Simulation summary

Within PBEsol on r²SCAN geometries, the recoil ejection of F from the surface of hydroxylated monoclinic HfO2(-111) (2.3 terminal and 2.3 bridging OH per nm²) with OH replaced by F at 3.1 per nm² (kick along the outward normal to the F atom, which has 2 F-Hf bonds to the surface and lies 0.81 Å below the highest atom, 1.31 nm² cell at 0 K) (remark: not checked against measurements) is found to have a frozen-atom removal energy (to take neutral F far away with every atom frozen) of 7.23 eV.
Within r²SCAN+rVV10 on r²SCAN geometries, the recoil ejection of SiCl from the surface of slab of Si(100)-(2×1) with the dimer atoms capped by one OH each along one side of the row and one H each along the other, and 0.8 OH per nm² subsequently exchanged for Cl (kick along the outward normal to the group SiCl as a whole, which has 3 Si-Si bonds to the surface and whose Si lies 2.10 Å below the highest atom, 1.18 nm² cell at 0 K) (remark: the same calculation in r2SCAN missed its lab check on differences between elements' cohesive energies) is found to have a frozen-atom removal energy (to take neutral SiCl far away with every atom frozen) of 6.62 eV.
The recoil ejection of InBr from the surface of initially clean amorphous InGaZnO4 in which O is replaced by 2 Br, 3.4 per square nanometre (kick along the outward normal to the group InBr as a whole, which has 3 In-O and 2 In-Br bonds to the surface and whose In lies 1.86 Å below the highest atom, 1.16 nm² cell at 0 K) was studied in RPBE on r²SCAN geometries (remark: not checked against measurements; a learned potential made the glass), where its frozen-atom removal energy (to take neutral InBr far away with every atom frozen) equals 4.71 eV.
The recoil ejection of H from the surface of clean Ge(100)-p(2×2) (buckled dimers) + 1.6 HCl/nm² (kick along the outward normal to the H atom, which has 1 H-Ge bond to the surface and lies 0.51 Å below the highest atom, 1.28 nm² cell at 0 K) was studied in HSE06 on r²SCAN geometries (remark: the same calculation in r2SCAN missed its lab check on differences between elements' cohesive energies), where its frozen-atom removal energy (to take neutral H far away with every atom frozen) equals 3.13 eV.